OH-terminated α-cristobalite SiO₂(101) with 4.9 single Si-OH groups per nm², band of the antisymmetric deformation of CH3 bonded to C (6 modes per cell) at the reacting site after the step O-HfCl3* + tBuOH → O-HfCl2(OtBu)* + HCl (earlier: HfCl4 binds at O-H and loses Cl as HCl), cell covering 1.6 square nanometres by rev-vdW-DF2 (remark: not checked against measurements; the product may have lower forms) -> surface-normal component of the infrared intensity per cell 7.0 km/mol
adsorbate-free Pt(111), Mo atom (in Cl3MoO; bonded to O and 3 Cl, and to Pt of the surface) of the adsorbed product of the step MoOCl4 → MoOCl3* + Cl*, surface concentration Γ = 0.94 nm⁻² by PBEsol ΔSCF on r2SCAN+rVV10 geometries (remark: not checked against measurements; the program warned about the relaxation's electronic state; the product may have lower forms; about the mean of a spin-split line; less sure for a transition metal in a compound) -> ΔBE(Mo 3d5/2) vs. Mo bonded to O and 4 Cl in MoOCl₄(g) (adsorbate-free surface work function added) -4.52 eV
aminated monoclinic HfO2(001), with 3.8 bridging NH2 and 3.8 bridging OH per nm², surface O atom (bonded to 2 Hf, and to B of the adsorbate; 0.3 Å below the adsorbate-free surface's top heavy atom) beside intact adsorbed BF3, coverage 0.95 per nm² by r2SCAN ΔSCF on r2SCAN+rVV10 geometries (remark: its lab check passed, but had no case like this; the surface is metastable, as it has a lower form) -> O 1s core-level binding energy (CLBE, from the surface's pre-adsorption vacuum level, aligned to one measured peak) 535.69 eV, O 1s core-level shift with respect to the substrate line 0.98 eV, O 1s CLS in the initial-state approximation, relative to the substrate peak 0.20 eV, O 1s final-state shift vs. the substrate line 0.78 eV
heavily doped AlAs (F-43m) with 1.56% substitution of As by Se ([Se] = 3.4×10²⁰ cm⁻³), periodically doped with neutral impurities, r2SCAN cell parameters from before doping by DFT-r2SCAN (remark: not checked against measurements) -> spin-orbit-induced change in the band-filling energy EF − Ec of the undoped host at equivalent rigid-band electron doping 0.000 eV
gas-phase reaction ZnH(C₂H₅) + H₂ → ZnH₂ + C₂H₆ by PW6B95-D3(BJ)//ωB97X-D3(BJ) -> enthalpy of reaction at 298 K -40.5 kJ mol⁻¹
β-N₄Si₃, mercury substituting for silicon, charge 0, spin 1, about Cs symmetry, nucleus: N with 2 Si at 1.71 Å and 1 Hg at 2.16 Å, 3.15 Å from the atom with the most spin by PBEsol on HSE06 geometries -> isotropic ¹⁴N hfcc 5.03 MHz, nitrogen-14 anisotropic hyperfine parameter (A∥ − a)/2 9.05 MHz, CQ(¹⁴N) 2.90 MHz, Voronoi spin population of the atom 0.359 electrons
LiF(100), ligand transfer F* + BBr3 → Br* + BFBr2, which hands Br to a top Li atom (originally bonded to 5 F), simulation cell with a 1.18 nm² cross-section parallel to the surface by rev-vdW-DF2//r2SCAN+rVV10 (remark: r2SCAN+rVV10 missed its lab check on barriers; a lower path may exist; a more strongly bound state lies off this path; the saddle may be that of another motion) -> largest cumulative energy rise from any state to a later one on the reaction and desorption pathway 0.45 eV
PtSi (space group Pnma), MnP-type structure, axes b < a < c, in tension along [001], other stresses relaxed by RPBE (remark: in r2SCAN the structure is unstable, or nearly so, even before it's strained) -> tensile Cauchy stress σ at a strain of 13.8% 14.2 GPa, tensile Cauchy stress σ at a strain of 14.4% 14.2 GPa, tensile Cauchy stress σ at a strain of 15% 5.74 GPa
4H-CSi, complex formed by sulfur substituting for carbon and a carbon vacancy defect, global-minimum configuration found for each charge state by DFT-r2SCAN (remark: not checked against measurements) -> min eig(Pij), elastic dipole tensor, q = +1, EF − E_VBM = 0 (positive for expansion) -5.5 eV, intermediate principal value of the force dipole tensor (elastic dipole, positive for dilation of the crystal) in the +1 charge state, EF at the valence band top 15.5 eV, highest elastic dipole principal value for the defect with charge +1, Fermi level at the top of the valence band (expansion positive) 22.9 eV
an O vacancy near the interface of SiO2 on the polar faces of Al0.25Ga0.75N, 5.8 Å into the amorphous SiO2 from interface 2, the N face, (000-1), of Al0.25Ga0.75N against SiO2, at a site bonded to 2 Si, Fermi level at the VBM of Al0.25Ga0.75N, against O2 molecules by DFT-r2SCAN (remark: one site in one model; a nearby site is lower; a lower state of another sort isn't counted; not checked against measurements) -> E_form(q = +1) 4.72 eV
OH-terminated m-ZrO₂(1̄11) (4.5 bridging OH nm⁻²), surface O atom (bonded to H and Zr; accepting an H bond from O; 0.8 Å above the adsorbate-free surface's top heavy atom) beside intact adsorbed BuOH, surface concentration Γ = 0.75 nm⁻² by HSE06 ΔSCF on r2SCAN+rVV10 geometries (remark: its lab check passed, but had no case like this; a bond of the surface opens) -> O 1s core-level binding energy (CLBE, from the surface's pre-adsorption vacuum level, aligned to one measured peak) 535.83 eV, O 1s core-level shift with respect to the substrate line 1.20 eV
N diffusion along the coincidence interface of Mo(110) with N-terminated TiN(111), 14:13 lattice match, 0.8° rotation, strains of 0.2% and -2.7% in TiN by DFT-r2SCAN (remark: this method missed its lab check; an idealized interface) -> segregation energy relative to the most stable site in bulk Mo (negative = favourable) -1.87 eV
surface reaction CH₃CH₂CH₂_ads → CH₃CHCH₂_ads + H_ads on RuAl(110), Al/Ru termination by harmonic transition-state theory on r2SCAN+rVV10//rev-vdW-DF2 (remark: the same calculation in rev-vdW-DF2 missed its lab check on barriers; the slab's lower magnetic state isn't used) -> log10 kf(200 °C) in s⁻¹ 12.9, log10 kf(300 °C) in s⁻¹ 13.0, log10 kf(400 °C) in s⁻¹ 13.1, log10 of the reverse reaction rate per site in s⁻¹ at unit coverages and 300 °C 7.5
amorphous multicomponent oxide with In, Ga and Zn cations in a mole ratio of 2:3:1, O atom (bonded to 1 In, 2 Ga and 1 Zn; 3.41 Å from the defect) at an O vacancy (charge 0; the missing O was bonded to 1 In, 1 Ga and 2 Zn; nearest metals Ga at 1.3 Å, Zn at 1.8 Å, Zn at 1.9 Å, In at 2.4 Å and In at 3.3 Å) by DFT-r2SCAN (remark: such values missed their lab check; a learned potential made the glass; the sign means little, as η is near 1) -> ¹⁷O quadrupolar coupling constant C_Q 2.87 MHz, EFG tensor asymmetry 0.99
B-O hydrolysis step in the dissolution of borosilicate glass by liquid water (cluster model B(OH)₂-OSi(OH)₃), cluster-continuum, 1 added explicit waters, pure H2O, addition–elimination via an adduct by ωB97M-V/SMD//B3LYP-D4 (remark: this method missed its lab check) -> maximum Gibbs energy rise from the reactants or any minimum to a later transition state at 25 °C 83.0 kJ mol⁻¹, log₁₀(k_TST/s⁻¹) per bond (pure H₂O, 25 °C) -1.8
aluminum antimonide AlSb (space group F4̄3m), PKA on the Sb sublattice, 4 Al nearest neighbours, 144-atom supercell at 0 K, initial velocity ~3° from [1̄1̄1̄] and 3° from the vector to one of those neighbours, aimed to miss the Al atom 2.7 Å ahead by 0.1 Å by r2SCAN molecular dynamics (remark: not checked against measurements; the damage lies in a narrow window, as a stronger kick left none; from the kinematics of one head-on collision with a free atom) -> kinematic threshold energy Eth of incident H ions for any lasting lattice damage 319 eV, kinematic threshold energy Eth of incident He ions for any lasting lattice damage 84.4 eV, kinematic threshold energy Eth of incident B ions for any lasting lattice damage 34.7 eV, kinematic threshold energy Eth of incident F ions for any lasting lattice damage 22.3 eV, kinematic threshold energy Eth of incident Ar ions for any lasting lattice damage 14.0 eV, kinematic threshold energy Eth of incident As ions for any lasting lattice damage 11.0 eV
hydroxylated α-Al2O3(0001), with 15.3 bridging OH per nm², reaction O-GaEt2* + H2O → O-GaEt(OH)* + C2H6 (co-reactant's ligand exchange; following O-H* + GaEt3 → O-GaEt2* + C2H6; the grafted Ga is bonded to one O and one OH of the surface), 1.37 nm² cell by r2SCAN+rVV10 (remark: includes a rearrangement of the surface) -> zero-point energy correction to the adsorption energy before reaction 0.09 eV
bare Si(001)-2×1, band of the bend of SiH bonded to C and two Si (mixed with the C-Si stretch of SiH2 bonded to C and Si; skeletal bend at C bonded to four Si; the 2nd highest in wavenumber of 3 such; one mode per cell) at the reacting site after the step Si2H6(g) → Si2H5* + H* (at the two atoms of one dimer (bare Si and bare C)), cell covering 2.4 square nanometres by r2SCAN+rVV10 (remark: not checked against measurements; the product may have lower forms) -> surface-normal component of the infrared intensity per cell 1.1 km/mol
non-crystalline In-Ga oxide of metal composition In:Ga = 3:1, In atom (bonded to 5 O; 2.79 Å from the defect) at an O vacancy (charge 0; the missing O was bonded to 3 In; nearest metals In at 1.6 Å, In at 2.2 Å, In at 2.6 Å, In at 2.8 Å and Ga at 3.0 Å) by LAK on r2SCAN geometries (remark: such values missed their lab check, which had only other elements; a learned potential made the glass) -> ¹¹⁵In quadrupolar coupling constant C_Q 196 MHz
second transition state in the aqueous oxidation of the Si-Si bond of SiH2-SiH2 in the ring SiH2(SiH2)4 (a cluster model of amorphous silicon) by peracetic acid, 3 further explicit waters, etchant at 1 mol/L, multistep oxidation; at this point: Si-O forms, Si-Si breaks, O-O breaks and H transfer by B3LYP-D4/C-PCM -> Si(central)–Si(leaving) bond length 2.413 Å, magnitude of the imaginary vibrational frequency 467 cm-1
Ge(110), with one H on each top Ge atom, after adsorbing 26.5 O per nm², reaction O(g) → O(surface), 1.36 nm² cell by r2SCAN+rVV10 (remark: this method missed its lab check on metals; a rebuilt layer, which a real surface needn't reach) -> mean differential reaction energy over the range from zero to this coverage -5.47 eV
tin sulfide SnS₂ (space group P3̄m1), 1T, (0001)[1̄100] shear, other stresses relaxed by r2SCAN+rVV10 (remark: the indices depend on the axes' setting, which may be turned 180° about c from the usual one) -> gap between the layers (at 12.2% shear strain) 3.249 Å, gap between the layers (at 14% shear strain) 3.315 Å, gap between the layers (at 17.5% shear strain) 3.437 Å
out-of-plane pair of neighboring Cl_Se substitutions in unsupported monolayer 2H-WSe₂ by rev-vdW-DF2 (remark: not checked against measurements) -> Eb for neutral defects (positive if bound) 0.76 eV
Ru (space group Fm3̄m), uniaxial tension along [111] superimposed on a constant hydrostatic pressure of 4 GPa, other stress components relaxed, stress and strain relative to the hydrostatic state by DFT-r2SCAN (remark: past the first instability in r2SCAN) -> ρv² of the slowest elastic wave at 5% elongation 99.1 GPa, ρv² of the slowest elastic wave at 10% elongation 61.8 GPa, ρv² of the slowest elastic wave at 15% elongation 47.1 GPa